Calculated properties

We ran PET-OMAD-S+D3(BJ) (machine-learned potential) on hexagonal tungsten molybdenum sulfide WMo3S8 [P-6m2] (+3.38% shear strain between [1-100] and [0001]) and found that its energy difference ΔE with respect to the unstrained lattice is 1.397 meV atom⁻¹ and its shear stress τ is 0.745 GPa.
When Ba3CaTa2O9 [P-3m1] (+3% shear strain between [1-100] and [11-20]) is calculated with r²SCAN+SOC, the energy difference ΔE with respect to the unstrained lattice is 3.447 meV atom⁻¹ and the shear stress τ is 2.503 GPa.
When monoclinic Br1 I1 Pb1 [P21/m] (+2% biaxial strain in the (100) plane, other dimensions held) is calculated with rVV10, the energy difference ΔE with respect to the unstrained lattice is 3.589 meV atom⁻¹ and the average in-plane normal stress (+ tensile, − compressive) is 0.694 GPa.
When Ba3SrTa2O9 [P-3m1] (+2% biaxial strain in the (0001) plane) is calculated with DFT (PBEsol), the energy difference ΔE with respect to the unstrained lattice is 6.597 meV atom⁻¹ and the average in-plane normal stress (+ tensile, − compressive) is 3.394 GPa.